{"formula": "Si(100)-(2×1), with one H on each dimer atom", "case": "reaction Si-H* + Hf(NEtMe)4 → Si-Hf(NEtMe)3* + HNEtMe (Hf(NEtMe)4 = tetrakis(ethylmethylamido)hafnium), 1.18 nm² cell, gas at 10 Pa", "xc": "transition-state theory on HSE06-D3(BJ)//r²SCAN+rVV10", "remark": "r2SCAN+rVV10 missed its lab check on sticking probabilities; crowded by its periodic images", "log10 of the net rate per site in s⁻¹, ignoring competing reactions (150 °C)": 1.0, "log10 of the net rate per site in s⁻¹, ignoring competing reactions (250 °C)": 0.0, "log10 of the net rate per site in s⁻¹, ignoring competing reactions (350 °C)": -0.7, "log10 of the net rate per site in s⁻¹, ignoring competing reactions (450 °C)": -1.3}
{"formula": "amorphous Ta2O5 with 4.7 OH per nm²", "case": "reaction O-H* + Ru(C6H6)(chd) → O-Ru(chd)(C6H6·H)* (Ru(C6H6)(chd) = (benzene)(1,3-cyclohexadiene)ruthenium), 1.27 nm² cell, gas at 10 Pa", "xc": "transition-state theory on rev-vdW-DF2//r²SCAN+rVV10", "remark": "this method missed its lab check on sticking probabilities; a lower path may exist; one patch of a glass that a learned potential made; the product can fall back, so it assumes a further step that takes 1 s; the slab has a lower form; with estimated vibrations", "log10 of the net rate per site in s⁻¹, ignoring competing reactions (150 °C)": -11.6, "log10 of the net rate per site in s⁻¹, ignoring competing reactions (250 °C)": -12.2, "log10 of the net rate per site in s⁻¹, ignoring competing reactions (350 °C)": -12.7, "log10 of the net rate per site in s⁻¹, ignoring competing reactions (450 °C)": -13.0}
{"formula": "clean (100) surface of TiN", "case": "reaction Ru(EtCp)(dmpd) → Ru(EtCp)* + dmpd* (Ru(EtCp)(dmpd) = (2,4-dimethylpentadienyl)(ethylcyclopentadienyl)ruthenium) at a full inhibitor layer of butanethiol (bound by BuSH → C4H9S* + ½ H2; 5.6 per nm²), less one molecule per cell,, 1.78 nm² cell, gas at 10 Pa", "xc": "transition-state theory on r²SCAN+rVV10", "remark": "not checked against measurements; from a constrained structure, not a true saddle; its electronic state is in doubt; the final products' energy is unknown; the inhibitors move aside, over an unknown barrier; the reference layer relaxed to a lower form; with estimated vibrations", "log10 of the net rate per site in s⁻¹, ignoring competing reactions (150 °C)": -96.7, "log10 of the net rate per site in s⁻¹, ignoring competing reactions (250 °C)": -78.5, "log10 of the net rate per site in s⁻¹, ignoring competing reactions (350 °C)": -66.2}
{"formula": "amorphous Al₂O₃ with 7.2 OH per 100 Å² of surface", "case": "reaction O-H* + MoO2Cl2 → O-MoO2Cl* + HCl at a full inhibitor layer of butyltrihydroxysilane (bound by Si(nBu)(OH)3 + OH* → SiC4H11O3* + H2O; 3.6 per nm²), less one molecule per cell,, 1.11 nm² cell, gas at 10 Pa", "xc": "transition-state theory on ωB97M-V//r²SCAN+rVV10", "remark": "not checked against measurements; an unconfirmed saddle; one patch of a glass that a learned potential made; the separated products may be too high; the slab has a lower form; with estimated vibrations", "log10 of the net rate per site in s⁻¹, ignoring competing reactions (250 °C)": 4.2, "log10 of the net rate per site in s⁻¹, ignoring competing reactions (400 °C)": 4.1, "log10 of the net rate per site in s⁻¹, ignoring competing reactions (550 °C)": 3.9}
{"formula": "Cl-terminated monoclinic HfO₂(1̄11) (2.3 terminal and 6.9 bridging Cl nm⁻²)", "case": "reaction Cl* + BuSH → SBu* + HCl (BuSH = butanethiol), 1.31 nm² cell, gas at 10 Pa", "xc": "transition-state theory on HSE06-D3(BJ)//r²SCAN+rVV10", "remark": "r2SCAN+rVV10 missed its lab check on sticking probabilities; includes the strain of a crowded layer", "log10 of the net rate per site in s⁻¹, ignoring competing reactions (150 °C)": -14.4, "log10 of the net rate per site in s⁻¹, ignoring competing reactions (250 °C)": -12.0, "log10 of the net rate per site in s⁻¹, ignoring competing reactions (350 °C)": -10.3, "log10 of the net rate per site in s⁻¹, ignoring competing reactions (450 °C)": -9.1}
{"formula": "bare Mo(110)", "case": "reaction MoO2Cl2 → MoO2Cl* + Cl* at a full inhibitor layer of aniline (bound by aniline → C6H6N* + ½ H2; 2.6 per nm²), less one molecule per cell,, 1.54 nm² cell, gas at 10 Pa", "xc": "transition-state theory on rev-vdW-DF2//r²SCAN+rVV10", "remark": "not checked against measurements; the product can fall back, so it assumes a further step that takes 1 s; with estimated vibrations", "log10 of the net rate per site in s⁻¹, ignoring competing reactions (250 °C)": -0.8, "log10 of the net rate per site in s⁻¹, ignoring competing reactions (400 °C)": -0.6, "log10 of the net rate per site in s⁻¹, ignoring competing reactions (550 °C)": -0.5}
{"formula": "NH₂-functionalized α-cristobalite SiO₂(101) (4.9 groups nm⁻²)", "case": "reaction aniline → NHPh* + H* (by N-H scission, opening one of the surface's Si-O bonds), 1.63 nm² cell, gas at 10 Pa", "xc": "transition-state theory on ωB97M-V//r²SCAN+rVV10", "remark": "r2SCAN+rVV10 missed its lab check on sticking probabilities; the product can fall back, so it assumes a further step that takes 1 s; the slab has a lower form; the surface is metastable, as it has a lower form; with estimated vibrations", "log10 of the net rate per site in s⁻¹, ignoring competing reactions (150 °C)": -22.7, "log10 of the net rate per site in s⁻¹, ignoring competing reactions (250 °C)": -21.1, "log10 of the net rate per site in s⁻¹, ignoring competing reactions (350 °C)": -20.0, "log10 of the net rate per site in s⁻¹, ignoring competing reactions (450 °C)": -19.2}
{"formula": "amorphous Si₃N₄ with surface densities of 4.3 NH₂ and 4.3 NH per nm²", "case": "reaction N-H* + Mo(PhEt)2 → N-Mo(PhEt)(PhEt·H)* (Mo(PhEt)2 = bis(ethylbenzene)molybdenum), 1.16 nm² cell, gas at 10 Pa", "xc": "transition-state theory on rev-vdW-DF2//r²SCAN+rVV10", "remark": "this method missed its lab check on sticking probabilities; a lower path may exist; a structure isn't fully relaxed; crowded by its periodic images; its edge-sharing tetrahedra may be unusually reactive; one patch of a glass that a learned potential made; the product can fall back, so it assumes a further step that takes 1 s; the slab has a lower form; with estimated vibrations", "log10 of the net rate per site in s⁻¹, ignoring competing reactions (150 °C)": -20.6, "log10 of the net rate per site in s⁻¹, ignoring competing reactions (250 °C)": -19.7, "log10 of the net rate per site in s⁻¹, ignoring competing reactions (350 °C)": -19.1, "log10 of the net rate per site in s⁻¹, ignoring competing reactions (450 °C)": -18.7}
{"formula": "pristine W(110)", "case": "reaction Mo(NMe2)4 → Mo(NMe2)3* + NMe2* (Mo(NMe2)4 = tetrakis(dimethylamido)molybdenum) at a full inhibitor layer of bis(dimethylamino)dimethylsilane (bound by SiMe2(NMe2)2 → SiC4H12N* + C2H6N*; 1.3 per nm²), 1.48 nm² cell, gas at 10 Pa", "xc": "transition-state theory on optB88-vdW//r²SCAN+rVV10", "remark": "not checked against measurements; a product has no bond to the surface, and might desorb; the inhibitors move aside, over an unknown barrier; the product can fall back, so it assumes a further step that takes 1 s; with estimated vibrations", "log10 of the net rate per site in s⁻¹, ignoring competing reactions (150 °C)": -27.3, "log10 of the net rate per site in s⁻¹, ignoring competing reactions (250 °C)": -25.0, "log10 of the net rate per site in s⁻¹, ignoring competing reactions (350 °C)": -23.8}
{"formula": "pristine Cu(111)", "case": "reaction Hf(NMe2)4 → Hf(NMe2)3* + NMe2* (Hf(NMe2)4 = tetrakis(dimethylamido)hafnium) at a full inhibitor layer of pyrrole (bound by pyrrole → C4H4N* + ½ H2; 4.0 per nm²), 1.48 nm² cell, gas at 10 Pa", "xc": "transition-state theory on rev-vdW-DF2//r²SCAN+rVV10", "remark": "not checked against measurements; the inhibitors move aside, over an unknown barrier; the product can fall back, so it assumes a further step that takes 1 s; with estimated vibrations", "log10 of the net rate per site in s⁻¹, ignoring competing reactions (150 °C)": -12.0, "log10 of the net rate per site in s⁻¹, ignoring competing reactions (250 °C)": -13.2, "log10 of the net rate per site in s⁻¹, ignoring competing reactions (350 °C)": -14.0}
{"formula": "bare C54-TiSi2(001)", "case": "reaction HfCpCl3 → HfCl3* + C5H5* (HfCpCl3 = trichloro(cyclopentadienyl)hafnium), 1.57 nm² cell, gas at 10 Pa", "xc": "transition-state theory on optB88-vdW//r²SCAN+rVV10", "remark": "r2SCAN+rVV10 missed its lab check on sticking probabilities; a higher saddle may lie on the way; includes a rearrangement of the surface; other bonds change too; the product can fall back, so it assumes a further step that takes 1 s; the slab has a lower form; with estimated vibrations", "log10 of the net rate per site in s⁻¹, ignoring competing reactions (150 °C)": 1.8, "log10 of the net rate per site in s⁻¹, ignoring competing reactions (250 °C)": 1.6, "log10 of the net rate per site in s⁻¹, ignoring competing reactions (350 °C)": 1.4, "log10 of the net rate per site in s⁻¹, ignoring competing reactions (450 °C)": 1.3}
{"formula": "model native oxide of Mo: a-MoO₃, 4.1 OH nm⁻²", "case": "reaction O-[C3H9Si]* + HfCl4 → O-HfCl3* + [C3H9Si]Cl at a full inhibitor layer of (dimethylamino)trimethylsilane (bound by SiMe3(NMe2) + H* → SiC3H9* + C2H7N; 2.7 per nm²), less one molecule per cell,, 1.46 nm² cell, gas at 10 Pa", "xc": "transition-state theory on rev-vdW-DF2//r²SCAN+rVV10", "remark": "not checked against measurements; one patch of a glass that a learned potential made; with estimated vibrations", "log10 of the net rate per site in s⁻¹, ignoring competing reactions (150 °C)": -9.1, "log10 of the net rate per site in s⁻¹, ignoring competing reactions (250 °C)": -7.4, "log10 of the net rate per site in s⁻¹, ignoring competing reactions (350 °C)": -6.2}